Compound; Symmetry; Theory; Spin-orbit-induced spin splitting in the valence band [meV]; Linear-in-k valence-band spin-splitting parameter [eV Å]; Conduction band spin-splitting energy [meV]; CB spin-splitting coefficient α [eV Å]
Tl2CaTa2O7; C2/m; r2SCAN+SOC; 0.00; 0.00; 0.00; 0.00